Compound  System  Method  Remark  Log10 of the uptake rate on Ru(0001) over that on SiOCH (150 °C)
adsorbate-free Ru(0001) against model SiOCH (methylated a-SiO₂, 2.8 Si-bound CH₃ and 1.4 OH per square nanometre)  initial uptake of tricarbonyl(trimethylenemethane)ruthenium after the inhibitor butanal (100 Pa; a full layer wherever it stays), precursor supplied at 10 Pa  transition-state theory on rev-vdW-DF2//r2SCAN+rVV10 (no better than guessing on published processes)  this method missed its lab check on sticking probabilities; first steps on ideal surfaces, not a film's selectivity; one patch of a glass that a learned potential made; the slab may have a lower form; this approach missed its lab check on selectivity; uptake on Ru(0001) may be too high; uptake on SiOCH may be too low  -1.4